Computed values

Q: What does r²SCAN+rVV10 give for a 2D form of PbSnO2 (Pmm2, orthorhombic) (1 layer)?
A: The computed electronic band gap is 2.8 eV.

Q: What does PBEsol give for ordered Cs0.5Li0.5Br0.5Cl0.5 (P4/nmm, tetragonal)?
A: The mixing energy relative to CsLiBr2 and CsLiCl2 in the P4/nmm structure is 11.66 meV atom⁻¹.